First-principles data

the reaction Mo(CH2CHCH2)Cp(CO)2* + O* → Mo(CH2CHCH2)Cp(CO)* + CO2* on Mo(321) precovered with 10.8 O per nm² (1.67 nm² cell) was studied in RPBE//rev-vdW-DF2 (remark: an adsorbed state may be short-lived; it may split as it lands; the barrier may be far too high, as the path may not begin at the reactant's lowest pose; the layer rearranges into a higher form than its reference, and a lower one may exist; only an estimate, as no saddle converged), where its energy barrier measured from the isolated adsorbed reactants equals 3.19 eV.
the reaction IrCp(CO)2* + O* → Ir(CO)2* + cyclo[CH(O)CHCHCHCH]* on Ir(111) precovered with 5.0 O per nm² (1.61 nm² cell) was studied in optB88-vdW//rev-vdW-DF2 (remark: the same calculation in rev-vdW-DF2 missed its lab check on clean surfaces' barriers; an adsorbate's ring lies on the surface, and has nearly left its metal; the barrier may be too low, as DFT didn't follow the whole path; DFT didn't follow the whole path), where its energy barrier measured from the isolated adsorbed reactants equals 1.22 eV.